formula & symmetry & theory & E$_{f}$ [eV per atom] & observed \\
\hline
Sc$_{2}$Ti$_{2}$CSb$_{2}$ & I4/mmm, tetragonal & r2SCAN & -0.93 & - \\
Y$_{3}$Pd$_{4}$Ge$_{4}$ & Immm, orthorhombic & r2SCAN & -0.96 & - \\
Na$_{3}$InU$_{3}$Se$_{8}$ & R$\bar{3}$m, rhombohedral & r2SCAN+rVV10 & -1.39 & - \\
Sc$_{2}$MgCBi & P4/mmm, tetragonal & r2SCAN & -0.61 & - \\
SmAuIn & P$\bar{6}$2m, hexagonal & r2SCAN & -0.87 & - \\
Nd(OH)Se & P2$_{1}$/m, monoclinic & r2SCAN & -2.15 & - \\
MgRh$_{4}$Si$_{6}$ & I$\bar{4}$2m, tetragonal & r2SCAN & -0.60 & - \\
BaWO$_{4}$-II & - & r2SCAN & -2.84 & BaWO4 (I41/a): formation enthalpy -2.91 eV/atom (298 K) \\